First-principles data

Crystal, Symmetry, Case, Method, Remark, Result, measured
tetragonal ordered RaSrSi0.5Ge0.5, #115, -, DFT (PBEsol), -, E_f -0.3 eV/atom, -
rhombohedral Fe8Al3, #166, ferromagnetic, DFT (r2SCAN), -, density of states N(E) averaged over approximately E_F ± 0.4 eV 0.622 states/eV per atom; spin polarization ratio near the Fermi energy -43.56 %; maximum local spin moment 2.595 μB, -
tetragonal VRuCoIn, #99, -, AM05, -, net spin moment 0.3 μB per atom, -
tetragonal HgTa2O6, #136, -, vdW-DF2, -, harmonic mean of the directional hole effective masses 2.031 mₑ, -
H4NI, P4/nmm, -, rev-vdW-DF2, -, lattice parameter a 6.078 angstrom; volumetric mass density 2.995 g/cm^3; mean distance to the closest neighbouring atom 1.304 angstrom, "a = 4.315 Å (tetragonal CsCl type, below -42 C); H4NI (cubic, Fm-3m): density 2.514 g/cm³ (298 K, relative density)"
stannite BeCu2SnS4, -, -, DFT (r2SCAN), -, E_f -0.6 eV/atom, -
monoclinic VMoCr2C2, #6, -, DFT (PBEsol), -, density of states N(E) averaged over approximately E_F ± 0.2 eV 0.716 states/eV per atom; Hill-averaged shear modulus G_H 157.4 GPa; Hill Young's modulus E_H 399.8 GPa; ν_H 0.270; aggregate compressional wave velocity V_P 8.285 km/s; polycrystalline transverse sound velocity 4.652 km/s, -
tetragonal VGe2, #139, -, AM05, -, density of states N(E) averaged over approximately E_F ± 0.2 eV 0.427 states/eV per atom; average electron speed at the Fermi level 4.874 10⁵ m/s, -
monoclinic SnGe2SSe5, #8, +0.8% (001) biaxial strain, HSE06+D3, -, lattice parameter a 6.345 angstrom; b 10.96 angstrom; c-axis lattice parameter 6.255 angstrom; volumetric mass density 5.276 g/cm^3; mean distance to the closest neighbouring atom 2.513 angstrom; d_min(Se–first shell) 2.536 angstrom, -
C6H8N10O10, P-1, -, HSE06+D3, -, calculated VBM–CBM gap 3.6 eV, -
MgZnS2, P3m1, -, SCAN+rVV10, -, effective mass of electrons 0.22 mₑ, -
C4H5N3O2, P1, -, r²SCAN+D3(BJ), -, calculated VBM–CBM gap 2.4 eV, -
cubic KVN2, #227, -, DFT (PBEsol), -, effective mass of electrons 0.20 mₑ, -
tetragonal MoMnIr2, #123, -, DFT (r2SCAN), doubtful, atomic volume 14 Å^3/atom, -
rhombohedral NaSc2SbO6, #146, -, HLE17, doubtful, harmonic mean of the directional hole effective masses 8.463 mₑ, -
SnPtO4, Cmmm, -, DFT (PBEsol), -, E_f -1.1 eV/atom, -
cubic CoPt7, #225, +1% (001) biaxial strain, HISS, -, spin polarization ratio near the Fermi energy -33.16 %; maximum local spin moment 2.558 μB, -
rhombohedral Nb2Co3Cu, #166, -1% (10-10) biaxial strain, DFT (r2SCAN), -, density of states N(E) averaged over approximately E_F ± 0.2 eV 1.202 states/eV per atom; ΔE vs. the undeformed cell 3.520 meV per atom; mean in-plane normal stress in the tension-positive convention -4.542 GPa, -
monoclinic C18H10O2, #14, -, GW (G0W0@r²SCAN), -, calculated VBM–CBM gap 4.5 eV, -
rhombohedral Y4Pd2ZnGa, #166, -, PET-OMat-S (machine-learned potential), without LO-TO splitting, maximum zone-center phonon frequency (no LO-TO splitting) 160 1/cm, -
SbH3, Ama2, -, rev-vdW-DF2, doubtful, atomic volume 18 Å^3/atom, -
tetragonal Au4Cu3In, #139, +0.8% [100] uniaxial strain, PET-OMAD-S (machine-learned potential), -, atomic volume 15 Å^3/atom, -
monoclinic C8H6Se2, #14, at a pressure of 4 GPa, GLLB-SC, doubtful, effective mass of electrons 1.52 mₑ, -
tetragonal Co5PtCu, #107, -, DFT (PBEsol), -, density of states N(E) averaged over approximately E_F ± 0.2 eV 1.009 states/eV per atom; spin polarization ratio near the Fermi energy -66.85 %; maximum local spin moment 1.706 μB, -
SnGe2C4Si, Ama2, -, DFT (r2SCAN), -, ΔE vs. I-4 order 27.07 meV per atom, -
tetragonal Ca4BiSe2Cl, #139, -, SCAN+rVV10, -, atomic volume 28 Å^3/atom, -
TiNbCo6, Fm-3m, -, DFT (r2SCAN), -, lattice parameter a 7.145 angstrom; volumetric mass density 9.002 g/cm^3; mean distance to the closest neighbouring atom 2.526 angstrom, -
orthorhombic Ag2SiO3, #19, +0.8% [010] uniaxial strain, DFT (r2SCAN), -, longest Ag–neighbour distance in the first coordination sphere 2.910 angstrom; average Poisson strain -0.341 %, -
rhombohedral Hf3Co8Au, #160, -, rMS-RPBEl, -, net spin moment 0.7 μB per atom, -
monoclinic C3H9ClSi, #11, shear strain of +5.4% between the [001] and [010] directions, DFT (r2SCAN), -, effective mass of electrons 0.54 mₑ, -
monoclinic Li2GeO3, #9, -, SevenNet-l3i5 (machine-learned potential), -, bulk modulus K 67 GPa, -
orthorhombic ordered Mg0.625Cd0.375, #65, with the lattice vectors of Mg5Ag3, DFT-LDA, -, density of states N(E) averaged over approximately E_F ± 0.2 eV 0.309 states/eV per atom, -